An O atom (bonded to 2 In and 2 Ga; 3.83 Å from the defect) at interstitial H (charge -1; as H on metal; nearest metals Ga at 1.8 Å, In at 1.9 Å, Ga at 2.7 Å, Zn at 3.0 Å and In at 3.1 Å) in amorphous InGaZnO4 was studied in LAK on r2SCAN geometries (remark: such values missed their lab check; a learned potential made the glass; usually not the lowest form at this charge), where its quadrupole coupling C_Q of ¹⁷O equals -2.81 MHz.